DFT results

When Zn3AsBr3 (Pm) is calculated with DD-RSH-CAM with spin-orbit coupling, the computed band gap is 3.0 eV. We ran r2SCAN meta-GGA on TcRuOs7C (#156) and found that its E_f is 0.0 eV per atom. When S4O11 (P1) is calculated with HSE06 hybrid DFT, the computed band gap is 6.6 eV. We ran HSE06 hybrid DFT on β-aluminum titanate (#63) and found that its computed direct band gap is 5.01 eV. We ran r2SCAN meta-GGA on TbRh2In (#225) (remark: 4f moments left out) and found that its net magnetic moment μ is 0.0 μB/atom. When Ba3SrSn3Si (#38) is calculated with r2SCAN meta-GGA, the net magnetic moment μ is 0.0 μB/atom. When Al(N3)Cl2 (#12) is calculated with r2SCAN+rVV10, the static k value is 6. We ran r2SCAN meta-GGA on Pt5TlAs (#123) and found that its cell volume per atom is 17 A^3/atom. When Na2CdO2 (I4/mmm) is calculated with r2SCAN meta-GGA, the ρ_calc is 4.18 g/cc, the E_compound − E_competing phases is 75 meV/atom and the crystal binding energy relative to isolated atoms is 3.06 eV per atom. We ran r2SCAN meta-GGA on BaP2O6 (Pna21) and found that its net magnetic moment μ is 0.0 μB/atom. We ran DFT (PBEsol) on RePt6Cu2 (#164) and found that its cell volume per atom is 14 A^3/atom. We ran the Bethe-Salpeter equation (on r2SCAN's bands) on vacancy-ordered double perovskite rubidium hexachloropalladate and found that its S_1 exciton binding energy (BSE) is 1.208 eV and its singlet–triplet energy gap ΔE_ST is 323.7 meV. When ThCr2Si2-type BaRh2As2 is calculated with isotropic Eliashberg theory in PBEsol, the T_c (isotropic Migdal–Eliashberg) is 0.7 K. When ScTeCl (#131) is calculated with r2SCAN+rVV10 (remark: without LO-TO splitting), the highest-frequency Γ mode without LO–TO splitting is 310 cm⁻¹. We ran r2SCAN+rVV10 on TlFeS2 (#131) and found that its max. atomic moment is 3.36 μB, its magnetization is 0.00 T and its ferromagnetic stabilization energy relative to the lowest competing magnetic order is -503 meV per magnetic atom. When TlFeS2 (C2/m) is measured, the ordered moment is 1.85 μB (for Fe, moment perpendicular to chain). When RbZnP (#194) is calculated with r2SCAN meta-GGA, the ρ_calc is 3.85 g/cc, the E_compound − E_competing phases is -91 meV/atom and the crystal binding energy relative to isolated atoms is 2.42 eV per atom. When Y2Cu2In (#127) is calculated with r2SCAN, from the optical spectrum, the Drude plasma frequency is 3.98 eV. We ran HSE06 hybrid DFT on ordered ZnTe0.5Se0.5 (#122) and found that its computed direct band gap is 2.29 eV. As measured, ZnTe0.5Se0.5 (alloy, F-43m) has a band gap of 2.12 eV. When SrPdPt (#74) is calculated with PET-OMAD, quasi-harmonic to first order (on a structure that the potential relaxed and DFT didn't), the average linear thermal expansion coefficient at 300 K (machine-learning potential) is 12.5 ×10⁻⁶ K⁻¹, the average Grüneisen parameter at 300 K from a machine-learning potential is 1.95, the lattice thermal expansion coefficient (1/a)(da/dT) at 300 K with an ML potential is 5.0 ×10⁻⁶ K⁻¹, the linear thermal expansion coefficient along the b axis at 300 K from a machine-learned potential is 20.2 ×10⁻⁶ K⁻¹ and the thermal expansion coefficient along the c axis at 300 K from a machine-learned potential is 12.3 ×10⁻⁶ K⁻¹. When Hf2AsS2 (#166) is calculated with r2SCAN meta-GGA, the min. plasma freq. over all directions is 0.85 eV, the largest plasma energy ħω_p along any direction is 4.29 eV, the rms group velocity of electrons at the Fermi energy is 5.76 10⁵ m/s, the ρ × λ is 23.0 10⁻¹⁶ Ω m², the ρλ figure of merit along the optimum axis is 15.6 10⁻¹⁶ Ω m² and the resistivity times electron mean free path along the axis where the product is largest is 383.6 10⁻¹⁶ Ω m². When SnGeS3 (#9) is calculated with r2SCAN+rVV10, the E_f is -0.4 eV per atom. When CaTe3 (#229) is calculated with r2SCAN+rVV10, the E_f is -0.9 eV per atom. We ran r2SCAN+rVV10 on Cs2TlBiBr6 (#225) and found that its cell volume per atom is 41 A^3/atom. When SrAlSi (#187) is calculated with r2SCAN, from the optical spectrum, the Drude plasma frequency is 3.98 eV.